Calculated properties

Calculations on the (101) surface of CaPd2Si in Pnma with r²SCAN yield a work function φ of 2.9 eV.
Calculations on a (10-10)-oriented surface of thulium indium antimonide Tm10In3Sb3 in #189 with r2SCAN+rVV10 yield a work function φ of 4.2 eV.
With r²SCAN, we obtain for a (01-18)-oriented surface of scandium nitride Sc3N2 in #166 a work function φ of 2.6 eV.
Calculations on an Y2SiSe(105) slab in #141 with r²SCAN yield a work function φ of 3.6 eV.
With r2SCAN+rVV10, we obtain for a (210)-oriented surface of zirconium cobalt phosphide ZrCoP in #62 (non-spin-polarized) a work function φ of 4.0 eV.
With r²SCAN, we obtain for an intermetallic Sc4CoNi2(001) slab in #139 a work function φ of 3.4 eV.
Calculations on an ordered Pd3Ga0.5Al0.5(113) slab in #123 with r²SCAN yield a work function φ of 4.8 eV.
Calculations on a Sc4GeS2(023) slab in #63 with r²SCAN yield a work function φ of 3.1 eV.